Relaxed structures from a DFT study of Ga at the Σ5 (210)[001] symmetric tilt grain boundary in bcc Mo

They can include metastable forms and reference structures, such as a clean host or a free molecule. Learned potentials proposed many of the starting structures, and made any amorphous part.

A periodic cell (1 Ga and 145 Mo atoms), relaxed in r2SCAN with the first 21 atoms held:
146
Lattice="12.6031 0 0 0 7.0453 0 0 0 26.1918" pbc="T T T"
Mo 9.452 1.679 0
Mo 4.401 1.765 0.131
Mo 6.965 1.769 0.29
Mo 2.405 4.184 1.033
Mo 5.536 4.225 1.046
Mo 8.645 4.182 1.039
Mo 11.814 4.15 1.012
Mo 0.781 6.439 1.406
Mo 10.29 6.401 1.434
Mo 7.126 6.347 1.508
Mo 3.927 6.376 1.476
Mo 11.779 6.347 24.684
Mo 2.375 6.376 24.716
Mo 5.52 6.439 24.786
Mo 8.614 6.401 24.758
Mo 0.765 4.225 25.146
Mo 3.897 4.184 25.158
Mo 7.091 4.15 25.18
Mo 10.26 4.182 25.152
Mo 11.94 1.769 25.902
Mo 1.901 1.765 26.061
Mo 11.82 1.421 2.284
Mo 2.43 1.407 2.371
Mo 5.532 1.392 2.492
Mo 8.661 1.393 2.454
Mo 0.812 3.525 3.029
Mo 10.244 3.525 3.043
Mo 3.975 3.537 3.07
Mo 7.095 3.53 3.088
Mo 2.377 5.664 3.712
Mo 5.53 5.657 3.743
Mo 8.686 5.655 3.733
Mo 11.836 5.664 3.664
Mo 0.801 0.694 4.407
Mo 3.948 0.695 4.446
Mo 10.267 0.688 4.425
Mo 7.105 0.694 4.463
Mo 2.373 2.828 5.146
Mo 11.831 2.837 5.133
Mo 5.527 2.842 5.204
Mo 8.683 2.827 5.175
Mo 0.803 4.931 5.811
Mo 10.258 4.929 5.822
Mo 3.952 4.94 5.85
Mo 7.104 4.94 5.863
Mo 2.378 0.004 6.544
Mo 11.832 -0.001 6.509
Mo 8.678 0.001 6.563
Mo 5.525 7.044 6.588
Mo 0.799 2.105 7.234
Mo 10.257 2.102 7.245
Mo 3.947 2.107 7.277
Mo 7.104 2.107 7.287
Mo 2.383 4.208 7.932
Mo 8.675 4.208 7.949
Mo 5.528 4.22 7.994
Mo 11.83 4.219 7.962
Mo 0.827 6.357 8.6
Mo 10.224 6.356 8.61
Mo 3.962 6.345 8.68
Mo 7.091 6.345 8.691
Mo 11.827 1.333 9.399
Mo 2.374 1.395 9.382
Mo 5.525 1.376 9.433
Mo 8.676 1.394 9.397
Mo 0.788 3.504 10.002
Mo 10.26 3.498 10.012
Mo 3.935 3.515 10.06
Mo 7.108 3.517 10.071
Ga 11.822 5.711 10.58
Mo 2.323 5.644 10.659
Mo 8.736 5.643 10.685
Mo 5.521 5.621 10.833
Mo 0.848 0.701 11.643
Mo 3.981 0.626 11.669
Mo 7.064 0.616 11.684
Mo 10.194 0.69 11.661
Mo 11.826 2.829 12.05
Mo 2.328 2.865 12.055
Mo 5.514 2.885 12.085
Mo 8.712 2.859 12.063
Mo 0.557 5.277 12.828
Mo 10.562 5.267 12.88
Mo 3.028 5.363 13.141
Mo 8.09 5.33 13.177
Mo 5.548 5.267 13.394
Mo 7.07 2.838 14.138
Mo 0.802 2.922 14.109
Mo 3.952 2.853 14.133
Mo 10.213 2.903 14.121
Mo 11.813 0.627 14.499
Mo 2.319 0.663 14.532
Mo 5.499 0.698 14.598
Mo 8.686 0.667 14.55
Mo 0.8 5.645 15.38
Mo 10.192 5.645 15.414
Mo 3.941 5.659 15.559
Mo 7.071 5.66 15.569
Mo 2.37 3.521 16.147
Mo 11.801 3.53 16.124
Mo 5.505 3.519 16.184
Mo 8.632 3.517 16.159
Mo 0.772 1.388 16.761
Mo 3.927 1.395 16.822
Mo 7.075 1.392 16.833
Mo 10.226 1.385 16.779
Mo 2.342 6.361 17.52
Mo 8.657 6.356 17.535
Mo 11.801 6.36 17.499
Mo 5.502 6.353 17.562
Mo 0.775 4.225 18.206
Mo 10.226 4.224 18.22
Mo 3.929 4.218 18.273
Mo 7.077 4.214 18.288
Mo 2.348 2.115 18.921
Mo 8.649 2.111 18.936
Mo 11.798 2.117 18.904
Mo 5.5 2.106 18.957
Mo 0.771 0.006 19.604
Mo 10.222 0.004 19.619
Mo 3.923 0.005 19.659
Mo 7.077 0.003 19.678
Mo 2.348 4.946 20.346
Mo 11.8 4.947 20.325
Mo 5.501 4.938 20.38
Mo 8.651 4.94 20.362
Mo 0.769 2.839 20.993
Mo 10.222 2.837 21.012
Mo 3.921 2.835 21.054
Mo 7.072 2.833 21.08
Mo 2.352 0.699 21.744
Mo 11.798 0.699 21.721
Mo 5.5 0.696 21.788
Mo 8.639 0.695 21.765
Mo 0.771 5.658 22.446
Mo 3.924 5.665 22.494
Mo 7.072 5.67 22.526
Mo 10.222 5.66 22.464
Mo 2.328 3.536 23.122
Mo 8.664 3.531 23.145
Mo 11.812 3.531 23.1
Mo 5.492 3.528 23.164
Mo 0.766 1.388 23.709
Mo 10.241 1.397 23.737
Mo 3.87 1.409 23.821
Mo 7.083 1.422 23.917

A periodic cell (1 Ga and 145 Mo atoms), relaxed in r2SCAN with the first 21 atoms held:
146
Lattice="12.6031 0 0 0 7.0453 0 0 0 26.1918" pbc="T T T"
Mo 9.452 1.679 0
Mo 4.401 1.765 0.131
Mo 6.965 1.769 0.29
Mo 2.405 4.184 1.033
Mo 5.536 4.225 1.046
Mo 8.645 4.182 1.039
Mo 11.814 4.15 1.012
Mo 0.781 6.439 1.406
Mo 10.29 6.401 1.434
Mo 7.126 6.347 1.508
Mo 3.927 6.376 1.476
Mo 11.779 6.347 24.684
Mo 2.375 6.376 24.716
Mo 5.52 6.439 24.786
Mo 8.614 6.401 24.758
Mo 0.765 4.225 25.146
Mo 3.897 4.184 25.158
Mo 7.091 4.15 25.18
Mo 10.26 4.182 25.152
Mo 11.94 1.769 25.902
Mo 1.901 1.765 26.061
Mo 11.824 1.419 2.274
Mo 2.43 1.405 2.366
Mo 5.534 1.388 2.485
Mo 8.665 1.394 2.452
Mo 0.816 3.527 3.03
Mo 10.245 3.526 3.041
Mo 3.979 3.535 3.069
Mo 7.098 3.53 3.091
Mo 2.385 5.665 3.7
Mo 5.535 5.655 3.742
Mo 8.687 5.654 3.72
Mo 11.841 5.667 3.662
Mo 0.807 0.694 4.402
Mo 10.27 0.692 4.426
Mo 3.954 0.699 4.454
Mo 7.11 0.695 4.463
Mo 2.383 2.833 5.134
Mo 11.836 2.83 5.106
Mo 5.534 2.837 5.198
Mo 8.684 2.832 5.17
Mo 0.812 4.939 5.813
Mo 3.961 4.941 5.846
Mo 10.262 4.933 5.819
Mo 7.111 4.949 5.863
Mo 2.386 0.003 6.536
Mo 11.838 0.001 6.507
Mo 5.533 0.001 6.58
Mo 8.691 0.002 6.554
Mo 0.81 2.106 7.227
Mo 3.96 2.114 7.278
Mo 7.109 2.118 7.27
Mo 10.26 2.108 7.25
Mo 2.388 4.214 7.927
Mo 8.69 4.216 7.942
Mo 11.838 4.212 7.898
Mo 5.535 4.218 7.978
Mo 0.811 6.357 8.632
Mo 10.264 6.354 8.634
Mo 3.97 6.356 8.67
Mo 7.11 6.37 8.69
Mo 2.384 1.386 9.383
Mo 5.531 1.38 9.436
Mo 8.694 1.39 9.399
Mo 11.84 1.387 9.357
Mo 0.793 3.52 10.003
Mo 7.115 3.525 10.043
Mo 10.278 3.523 10.019
Mo 3.942 3.528 10.051
Mo 2.364 5.653 10.649
Mo 11.835 5.666 10.615
Mo 8.75 5.638 10.679
Mo 5.509 5.606 10.799
Mo 0.826 0.705 11.588
Mo 10.167 0.681 11.619
Mo 4.057 0.645 11.666
Ga 7.084 0.623 11.911
Mo 11.829 2.821 12.043
Mo 2.342 2.862 12.052
Mo 5.507 2.944 12.085
Mo 8.707 2.929 12.071
Mo 0.644 5.268 12.802
Mo 10.687 5.273 12.955
Mo 3.116 5.342 13.107
Mo 8.192 5.306 13.177
Mo 5.603 5.269 13.393
Mo 7.071 2.831 14.148
Mo 0.791 2.889 14.107
Mo 3.962 2.865 14.138
Mo 10.196 2.872 14.132
Mo 2.301 0.642 14.528
Mo 11.825 0.604 14.493
Mo 8.691 0.681 14.636
Mo 5.446 0.71 14.669
Mo 0.782 5.628 15.368
Mo 10.171 5.64 15.463
Mo 3.932 5.659 15.556
Mo 7.066 5.679 15.567
Mo 2.358 3.522 16.136
Mo 11.786 3.522 16.122
Mo 5.504 3.533 16.19
Mo 8.619 3.527 16.169
Mo 0.761 1.381 16.758
Mo 3.919 1.399 16.823
Mo 10.213 1.387 16.791
Mo 7.066 1.401 16.855
Mo 2.33 6.358 17.522
Mo 11.794 6.354 17.497
Mo 5.494 6.353 17.572
Mo 8.645 6.351 17.555
Mo 0.766 4.218 18.208
Mo 10.22 4.217 18.235
Mo 3.917 4.218 18.273
Mo 7.068 4.219 18.295
Mo 2.339 2.116 18.924
Mo 8.643 2.111 18.946
Mo 11.793 2.114 18.909
Mo 5.491 2.11 18.964
Mo 0.765 0.004 19.606
Mo 10.217 0.003 19.627
Mo 3.914 0.007 19.661
Mo 7.068 0.004 19.689
Mo 2.342 4.946 20.348
Mo 11.795 4.945 20.328
Mo 5.494 4.939 20.386
Mo 8.646 4.938 20.371
Mo 0.765 2.837 20.993
Mo 10.219 2.834 21.021
Mo 3.914 2.836 21.056
Mo 7.066 2.834 21.087
Mo 2.347 0.699 21.745
Mo 11.795 0.697 21.726
Mo 5.494 0.696 21.791
Mo 8.635 0.695 21.771
Mo 0.769 5.657 22.447
Mo 3.919 5.666 22.495
Mo 7.067 5.67 22.533
Mo 10.219 5.659 22.468
Mo 2.325 3.537 23.123
Mo 8.662 3.53 23.15
Mo 11.81 3.531 23.101
Mo 5.488 3.527 23.166
Mo 0.764 1.388 23.707
Mo 10.239 1.397 23.74
Mo 3.867 1.409 23.822
Mo 7.079 1.423 23.919

A slab (1 Ga and 145 Mo atoms), relaxed in r2SCAN with the first 21 atoms held:
146
Lattice="12.6031 0 0 0 7.0453 0 0 0 38.36" pbc="T T F"
Mo 2.376 6.385 17.696
Mo 5.518 6.445 17.735
Mo 8.611 6.407 17.716
Mo 11.773 6.369 17.674
Mo 0.765 4.234 18.107
Mo 3.894 4.19 18.112
Mo 7.087 4.167 18.13
Mo 10.257 4.192 18.113
Mo 11.947 1.785 18.876
Mo 1.913 1.766 19.008
Mo 9.458 1.677 19.153
Mo 4.397 1.759 19.28
Mo 6.964 1.787 19.431
Mo 2.398 4.194 20.187
Mo 5.528 4.236 20.19
Mo 8.638 4.195 20.188
Mo 11.805 4.174 20.171
Mo 0.776 6.447 20.563
Mo 3.915 6.391 20.597
Mo 7.118 6.372 20.633
Mo 10.282 6.41 20.575
Mo 5.483 4.87 6.5
Mo 8.652 4.868 6.497
Mo 0.769 2.698 7.139
Mo 3.973 2.872 7.113
Mo 7.069 2.877 7.059
Mo 10.164 2.874 7.109
Mo 2.33 0.799 7.702
Mo 5.487 0.793 7.721
Mo 8.652 0.792 7.716
Mo 11.811 0.8 7.699
Mo 7.068 5.645 8.32
Mo 3.934 5.663 8.335
Mo 10.204 5.665 8.33
Mo 0.769 5.756 8.42
Mo 2.342 3.559 9.048
Mo 11.797 3.56 9.044
Mo 5.495 3.537 9.12
Mo 8.643 3.536 9.116
Mo 0.769 1.434 9.794
Mo 3.905 1.422 9.778
Mo 7.068 1.404 9.781
Mo 10.233 1.423 9.771
Mo 2.333 6.355 10.459
Mo 5.48 6.355 10.503
Mo 8.657 6.355 10.497
Mo 11.807 6.356 10.455
Mo 0.769 4.245 11.176
Mo 3.913 4.253 11.189
Mo 7.068 4.256 11.215
Mo 10.225 4.254 11.18
Mo 2.348 2.133 11.891
Mo 5.498 2.133 11.914
Mo 8.638 2.133 11.909
Mo 11.793 2.132 11.886
Mo 0.771 0.022 12.575
Mo 3.927 0.025 12.603
Mo 7.066 0.031 12.628
Mo 10.209 0.025 12.59
Mo 2.348 4.968 13.305
Mo 5.497 4.958 13.329
Mo 8.638 4.959 13.322
Mo 11.793 4.968 13.295
Mo 0.769 2.861 13.96
Mo 3.921 2.858 13.998
Mo 7.067 2.854 14.026
Mo 10.215 2.86 13.978
Mo 2.352 0.716 14.714
Mo 5.496 0.714 14.736
Mo 8.633 0.711 14.724
Mo 11.793 0.715 14.699
Mo 0.769 5.677 15.411
Mo 3.924 5.683 15.441
Mo 10.215 5.677 15.427
Mo 7.066 5.687 15.47
Mo 5.486 3.547 16.11
Mo 8.66 3.549 16.102
Mo 2.324 3.557 16.085
Mo 11.808 3.553 16.071
Mo 0.764 1.407 16.666
Mo 10.239 1.413 16.7
Mo 3.875 1.422 16.77
Mo 7.083 1.433 16.864
Mo 11.806 1.438 21.441
Mo 2.416 1.423 21.522
Mo 5.528 1.41 21.632
Mo 8.656 1.415 21.605
Mo 0.8 3.547 22.186
Mo 3.967 3.557 22.215
Mo 7.089 3.552 22.23
Mo 10.233 3.553 22.197
Mo 11.828 5.691 22.834
Mo 2.368 5.684 22.853
Mo 5.522 5.679 22.886
Mo 8.679 5.68 22.879
Mo 0.793 0.715 23.562
Mo 3.939 0.715 23.585
Mo 7.1 0.717 23.605
Mo 10.261 0.714 23.572
Mo 2.369 2.86 24.292
Mo 5.521 2.866 24.338
Mo 8.678 2.858 24.329
Mo 11.825 2.855 24.277
Mo 0.793 4.955 24.965
Mo 3.943 4.967 24.991
Mo 7.1 4.966 25.002
Mo 10.254 4.96 24.983
Mo 2.368 0.035 25.684
Mo 5.521 0.029 25.717
Mo 8.683 0.022 25.721
Mo 11.829 0.029 25.679
Mo 0.795 2.135 26.383
Mo 3.943 2.133 26.398
Mo 7.101 2.135 26.418
Mo 10.251 2.133 26.413
Mo 2.369 4.258 27.092
Mo 5.53 4.257 27.128
Mo 8.672 4.253 27.129
Mo 11.823 4.255 27.091
Mo 0.791 6.354 27.776
Mo 3.953 6.354 27.828
Mo 7.096 6.354 27.827
Mo 10.237 6.353 27.819
Mo 2.372 1.414 28.527
Mo 5.54 1.423 28.535
Mo 8.669 1.416 28.525
Mo 11.814 1.421 28.52
Mo 0.803 3.534 29.172
Mo 3.945 3.531 29.198
Mo 10.245 3.537 29.242
Mo 7.098 3.563 29.261
Mo 8.646 5.73 29.937
Mo 11.877 5.686 29.906
Mo 2.388 5.653 29.985
Mo 5.511 5.679 29.971
Mo 10.237 0.739 30.622
Mo 0.822 0.798 30.57
Mo 3.958 0.809 30.607
Mo 7.087 0.762 30.584
Mo 8.725 2.797 31.168
Mo 11.866 2.827 31.212
Mo 5.46 2.865 31.193
Mo 2.356 2.889 31.258
Mo 0.713 4.843 31.812
Mo 3.907 4.882 31.812
Ga 10.296 4.919 31.874

A slab (1 Ga and 145 Mo atoms), relaxed in r2SCAN with the first 21 atoms held:
146
Lattice="12.6031 0 0 0 7.0453 0 0 0 38.36" pbc="T T F"
Mo 2.376 6.385 17.696
Mo 5.518 6.445 17.735
Mo 8.611 6.407 17.716
Mo 11.773 6.369 17.674
Mo 0.765 4.234 18.107
Mo 3.894 4.19 18.112
Mo 7.087 4.167 18.13
Mo 10.257 4.192 18.113
Mo 11.947 1.785 18.876
Mo 1.913 1.766 19.008
Mo 9.458 1.677 19.153
Mo 4.397 1.759 19.28
Mo 6.964 1.787 19.431
Mo 2.398 4.194 20.187
Mo 5.528 4.236 20.19
Mo 8.638 4.195 20.188
Mo 11.805 4.174 20.171
Mo 0.776 6.447 20.563
Mo 3.915 6.391 20.597
Mo 7.118 6.372 20.633
Mo 10.282 6.41 20.575
Mo 5.487 4.87 6.504
Mo 8.646 4.869 6.501
Ga 0.77 2.773 7.078
Mo 3.957 2.887 7.122
Mo 7.068 2.857 7.054
Mo 10.179 2.889 7.118
Mo 5.496 0.796 7.706
Mo 8.641 0.796 7.702
Mo 2.369 0.702 7.761
Mo 11.77 0.703 7.758
Mo 7.068 5.633 8.334
Mo 3.937 5.683 8.333
Mo 10.202 5.684 8.329
Mo 0.768 5.694 8.406
Mo 5.496 3.512 9.111
Mo 8.64 3.511 9.107
Mo 2.361 3.581 9.086
Mo 11.778 3.582 9.082
Mo 0.767 1.442 9.733
Mo 3.896 1.403 9.777
Mo 7.068 1.405 9.777
Mo 10.241 1.404 9.77
Mo 2.327 6.345 10.475
Mo 5.477 6.344 10.502
Mo 8.659 6.344 10.496
Mo 11.812 6.345 10.471
Mo 0.768 4.242 11.186
Mo 3.913 4.251 11.189
Mo 7.067 4.251 11.224
Mo 10.225 4.252 11.18
Mo 2.347 2.126 11.892
Mo 5.497 2.125 11.915
Mo 8.637 2.124 11.91
Mo 11.792 2.124 11.886
Mo 0.77 0.025 12.563
Mo 3.926 0.019 12.605
Mo 7.066 0.034 12.626
Mo 10.209 0.019 12.591
Mo 2.345 4.959 13.308
Mo 5.498 4.952 13.335
Mo 8.636 4.953 13.328
Mo 11.795 4.959 13.298
Mo 7.067 2.848 14.028
Mo 0.768 2.856 13.96
Mo 3.921 2.855 13.993
Mo 10.214 2.856 13.973
Mo 2.351 0.71 14.715
Mo 5.497 0.709 14.738
Mo 8.631 0.706 14.727
Mo 11.793 0.71 14.7
Mo 0.769 5.676 15.41
Mo 3.924 5.68 15.442
Mo 10.214 5.674 15.428
Mo 7.066 5.681 15.464
Mo 5.487 3.542 16.117
Mo 8.659 3.544 16.107
Mo 2.324 3.555 16.085
Mo 11.808 3.551 16.071
Mo 0.764 1.407 16.666
Mo 10.242 1.411 16.699
Mo 3.873 1.421 16.768
Mo 7.083 1.428 16.863
Mo 11.807 1.436 21.443
Mo 2.417 1.423 21.523
Mo 5.528 1.41 21.632
Mo 8.655 1.414 21.605
Mo 0.802 3.542 22.18
Mo 7.088 3.55 22.226
Mo 3.967 3.557 22.211
Mo 10.233 3.552 22.195
Mo 11.829 5.688 22.835
Mo 2.368 5.683 22.859
Mo 5.521 5.678 22.887
Mo 8.68 5.679 22.876
Mo 0.795 0.711 23.564
Mo 3.939 0.713 23.581
Mo 7.102 0.715 23.604
Mo 10.263 0.71 23.568
Mo 2.369 2.856 24.296
Mo 5.522 2.864 24.34
Mo 8.679 2.86 24.326
Mo 11.828 2.855 24.279
Mo 0.795 4.948 24.959
Mo 3.942 4.964 24.992
Mo 7.101 4.962 24.992
Mo 10.257 4.959 24.981
Mo 2.364 0.029 25.695
Mo 5.521 0.027 25.721
Mo 8.682 0.025 25.714
Mo 11.832 0.03 25.68
Mo 0.796 2.135 26.387
Mo 3.942 2.124 26.401
Mo 7.101 2.132 26.417
Mo 10.257 2.123 26.394
Mo 2.371 4.255 27.099
Mo 5.529 4.255 27.124
Mo 8.672 4.254 27.118
Mo 11.826 4.253 27.092
Mo 0.796 6.348 27.771
Mo 7.1 6.346 27.823
Mo 3.958 6.352 27.828
Mo 10.241 6.351 27.821
Mo 2.376 1.409 28.536
Mo 5.535 1.426 28.535
Mo 8.666 1.425 28.529
Mo 11.822 1.408 28.531
Mo 0.798 3.533 29.182
Mo 3.951 3.528 29.197
Mo 10.248 3.527 29.192
Mo 7.1 3.57 29.245
Mo 2.378 5.657 29.971
Mo 5.526 5.7 29.957
Mo 8.673 5.699 29.953
Mo 11.82 5.655 29.967
Mo 0.797 0.771 30.572
Mo 3.967 0.805 30.61
Mo 7.1 0.768 30.574
Mo 10.231 0.804 30.604
Mo 5.473 2.875 31.191
Mo 8.726 2.873 31.189
Mo 2.351 2.885 31.271
Mo 11.846 2.883 31.268
Mo 3.909 4.894 31.8
Mo 10.29 4.895 31.796
Mo 0.795 4.778 31.853

A slab (1 Ga and 146 Mo atoms), relaxed in r2SCAN with the first 21 atoms held:
147
Lattice="12.6031 0 0 0 7.0453 0 0 0 38.36" pbc="T T F"
Mo 2.376 6.385 17.696
Mo 5.518 6.445 17.735
Mo 8.611 6.407 17.716
Mo 11.773 6.369 17.674
Mo 0.765 4.234 18.107
Mo 3.894 4.19 18.112
Mo 7.087 4.167 18.13
Mo 10.257 4.192 18.113
Mo 11.947 1.785 18.876
Mo 1.913 1.766 19.008
Mo 9.458 1.677 19.153
Mo 4.397 1.759 19.28
Mo 6.964 1.787 19.431
Mo 2.398 4.194 20.187
Mo 5.528 4.236 20.19
Mo 8.638 4.195 20.188
Mo 11.805 4.174 20.171
Mo 0.776 6.447 20.563
Mo 3.915 6.391 20.597
Mo 7.118 6.372 20.633
Mo 10.282 6.41 20.575
Ga 11.745 4.913 6.421
Mo 8.713 4.836 6.482
Mo 5.523 4.878 6.494
Mo 7.075 2.881 7.044
Mo 0.715 2.793 7.128
Mo 10.168 2.828 7.083
Mo 3.972 2.854 7.113
Mo 11.805 0.736 7.669
Mo 2.352 0.755 7.718
Mo 5.477 0.804 7.702
Mo 8.611 0.793 7.727
Mo 7.045 5.645 8.319
Mo 3.925 5.671 8.338
Mo 0.793 5.727 8.357
Mo 10.16 5.687 8.384
Mo 11.794 3.535 9.049
Mo 2.339 3.556 9.043
Mo 5.49 3.526 9.112
Mo 8.632 3.529 9.124
Mo 0.772 1.413 9.769
Mo 3.898 1.416 9.777
Mo 7.061 1.408 9.778
Mo 10.224 1.418 9.768
Mo 2.345 6.348 10.477
Mo 5.482 6.347 10.485
Mo 8.641 6.349 10.517
Mo 11.805 6.351 10.469
Mo 0.769 4.25 11.165
Mo 3.908 4.25 11.188
Mo 7.062 4.252 11.216
Mo 10.215 4.254 11.191
Mo 2.342 2.131 11.887
Mo 5.491 2.128 11.913
Mo 8.637 2.13 11.912
Mo 11.791 2.129 11.876
Mo 0.766 0.019 12.57
Mo 3.919 0.024 12.604
Mo 7.06 0.031 12.63
Mo 10.206 0.024 12.592
Mo 2.345 4.962 13.309
Mo 5.492 4.956 13.327
Mo 8.636 4.951 13.327
Mo 11.791 4.961 13.296
Mo 0.766 2.858 13.956
Mo 3.918 2.856 13.998
Mo 7.065 2.854 14.027
Mo 10.214 2.854 13.981
Mo 2.35 0.714 14.711
Mo 5.495 0.711 14.739
Mo 8.631 0.708 14.725
Mo 11.792 0.712 14.698
Mo 0.767 5.675 15.409
Mo 3.921 5.682 15.439
Mo 10.213 5.675 15.426
Mo 7.063 5.685 15.472
Mo 5.484 3.545 16.112
Mo 8.658 3.546 16.105
Mo 11.807 3.55 16.071
Mo 2.322 3.553 16.086
Mo 0.763 1.406 16.667
Mo 10.238 1.411 16.701
Mo 3.873 1.421 16.768
Mo 7.08 1.433 16.863
Mo 11.808 1.436 21.444
Mo 2.418 1.423 21.524
Mo 5.528 1.41 21.633
Mo 8.655 1.415 21.605
Mo 0.802 3.543 22.18
Mo 3.968 3.558 22.212
Mo 7.088 3.55 22.226
Mo 10.234 3.552 22.196
Mo 11.829 5.688 22.836
Mo 2.368 5.683 22.859
Mo 5.521 5.678 22.888
Mo 8.68 5.679 22.877
Mo 0.795 0.712 23.564
Mo 3.939 0.713 23.582
Mo 7.102 0.716 23.604
Mo 10.263 0.711 23.569
Mo 2.37 2.857 24.297
Mo 5.522 2.865 24.341
Mo 8.68 2.861 24.327
Mo 11.828 2.856 24.279
Mo 0.795 4.949 24.96
Mo 3.942 4.965 24.992
Mo 7.102 4.964 24.993
Mo 10.257 4.96 24.982
Mo 2.364 0.031 25.695
Mo 5.522 0.028 25.722
Mo 8.683 0.026 25.715
Mo 11.832 0.031 25.681
Mo 0.797 2.136 26.387
Mo 3.942 2.126 26.401
Mo 7.101 2.134 26.417
Mo 10.257 2.125 26.395
Mo 2.372 4.256 27.1
Mo 5.529 4.256 27.125
Mo 8.672 4.255 27.119
Mo 11.826 4.255 27.092
Mo 0.796 6.349 27.771
Mo 7.101 6.348 27.824
Mo 3.958 6.354 27.829
Mo 10.242 6.352 27.822
Mo 2.376 1.411 28.537
Mo 5.536 1.428 28.535
Mo 8.666 1.427 28.53
Mo 11.823 1.409 28.532
Mo 0.798 3.535 29.183
Mo 3.951 3.529 29.198
Mo 10.249 3.529 29.192
Mo 7.1 3.571 29.246
Mo 2.379 5.658 29.972
Mo 5.527 5.701 29.958
Mo 8.673 5.7 29.954
Mo 11.821 5.657 29.968
Mo 0.798 0.773 30.572
Mo 3.968 0.807 30.61
Mo 7.1 0.769 30.575
Mo 10.232 0.806 30.605
Mo 5.474 2.876 31.193
Mo 8.727 2.874 31.19
Mo 2.352 2.886 31.273
Mo 11.847 2.884 31.27
Mo 3.91 4.895 31.801
Mo 10.29 4.896 31.797
Mo 0.796 4.779 31.854

A slab (1 Ga and 145 Mo atoms), relaxed in r2SCAN with the first 21 atoms held:
146
Lattice="12.6031 0 0 0 7.0453 0 0 0 38.36" pbc="T T F"
Mo 2.376 6.385 17.696
Mo 5.518 6.445 17.735
Mo 8.611 6.407 17.716
Mo 11.773 6.369 17.674
Mo 0.765 4.234 18.107
Mo 3.894 4.19 18.112
Mo 7.087 4.167 18.13
Mo 10.257 4.192 18.113
Mo 11.947 1.785 18.876
Mo 1.913 1.766 19.008
Mo 9.458 1.677 19.153
Mo 4.397 1.759 19.28
Mo 6.964 1.787 19.431
Mo 2.398 4.194 20.187
Mo 5.528 4.236 20.19
Mo 8.638 4.195 20.188
Mo 11.805 4.174 20.171
Mo 0.776 6.447 20.563
Mo 3.915 6.391 20.597
Mo 7.118 6.372 20.633
Mo 10.282 6.41 20.575
Ga 5.503 4.931 6.416
Mo 8.556 4.854 6.511
Mo 0.763 2.696 7.15
Mo 3.987 2.787 7.136
Mo 7.085 2.823 7.095
Mo 10.161 2.866 7.107
Mo 5.487 0.71 7.694
Mo 2.326 0.784 7.711
Mo 8.677 0.816 7.718
Mo 11.808 0.773 7.719
Mo 10.214 5.642 8.321
Mo 0.746 5.734 8.417
Mo 3.894 5.687 8.382
Mo 7.119 5.656 8.389
Mo 2.342 3.544 9.035
Mo 11.798 3.553 9.038
Mo 5.486 3.54 9.066
Mo 8.646 3.531 9.125
Mo 0.776 1.419 9.801
Mo 3.908 1.408 9.785
Mo 7.059 1.404 9.784
Mo 10.23 1.414 9.775
Mo 2.331 6.346 10.463
Mo 5.48 6.346 10.504
Mo 8.652 6.346 10.489
Mo 11.802 6.348 10.462
Mo 0.771 4.236 11.176
Mo 3.912 4.239 11.187
Mo 7.065 4.246 11.219
Mo 10.226 4.244 11.187
Mo 2.349 2.126 11.893
Mo 5.495 2.135 11.895
Mo 8.636 2.125 11.91
Mo 11.793 2.131 11.888
Mo 0.771 0.015 12.585
Mo 3.926 0.014 12.599
Mo 7.064 0.023 12.629
Mo 10.212 0.02 12.598
Mo 2.347 4.965 13.3
Mo 5.495 4.951 13.327
Mo 8.637 4.957 13.315
Mo 11.793 4.964 13.299
Mo 3.921 2.85 13.999
Mo 7.065 2.848 14.03
Mo 0.767 2.856 13.964
Mo 10.214 2.857 13.982
Mo 2.35 0.713 14.715
Mo 5.495 0.711 14.733
Mo 8.632 0.708 14.723
Mo 11.791 0.713 14.696
Mo 0.769 5.674 15.416
Mo 3.923 5.68 15.44
Mo 10.215 5.675 15.434
Mo 7.064 5.687 15.473
Mo 5.486 3.545 16.11
Mo 8.658 3.549 16.096
Mo 11.807 3.549 16.069
Mo 2.325 3.555 16.082
Mo 0.763 1.405 16.669
Mo 10.236 1.412 16.702
Mo 3.875 1.421 16.772
Mo 7.081 1.434 16.869
Mo 11.807 1.435 21.444
Mo 2.417 1.423 21.524
Mo 5.528 1.41 21.634
Mo 8.655 1.415 21.606
Mo 0.802 3.542 22.181
Mo 7.088 3.55 22.227
Mo 3.967 3.557 22.212
Mo 10.234 3.552 22.196
Mo 11.829 5.687 22.835
Mo 2.368 5.682 22.859
Mo 5.521 5.677 22.888
Mo 8.68 5.678 22.877
Mo 0.795 0.711 23.564
Mo 3.939 0.712 23.582
Mo 7.102 0.715 23.604
Mo 10.263 0.71 23.569
Mo 2.369 2.856 24.297
Mo 5.522 2.864 24.341
Mo 8.679 2.86 24.326
Mo 11.828 2.854 24.279
Mo 0.795 4.948 24.959
Mo 3.942 4.964 24.992
Mo 7.101 4.962 24.993
Mo 10.257 4.959 24.981
Mo 2.364 0.029 25.695
Mo 5.521 0.027 25.722
Mo 8.682 0.025 25.714
Mo 11.831 0.029 25.681
Mo 0.796 2.135 26.387
Mo 3.942 2.124 26.401
Mo 7.101 2.132 26.417
Mo 10.257 2.123 26.395
Mo 2.371 4.255 27.1
Mo 5.529 4.255 27.125
Mo 8.672 4.253 27.118
Mo 11.826 4.253 27.092
Mo 0.796 6.348 27.771
Mo 7.101 6.346 27.824
Mo 3.958 6.352 27.829
Mo 10.241 6.351 27.822
Mo 2.376 1.409 28.536
Mo 5.535 1.426 28.535
Mo 8.666 1.425 28.53
Mo 11.822 1.407 28.531
Mo 0.798 3.533 29.183
Mo 3.951 3.527 29.198
Mo 10.248 3.527 29.192
Mo 7.1 3.569 29.246
Mo 2.378 5.656 29.972
Mo 5.527 5.699 29.957
Mo 8.673 5.699 29.953
Mo 11.82 5.655 29.968
Mo 0.798 0.771 30.572
Mo 3.968 0.805 30.61
Mo 7.1 0.767 30.575
Mo 10.231 0.804 30.605
Mo 5.474 2.874 31.192
Mo 8.726 2.873 31.19
Mo 2.351 2.885 31.272
Mo 11.846 2.882 31.269
Mo 3.909 4.893 31.801
Mo 10.29 4.894 31.797
Mo 0.795 4.776 31.854
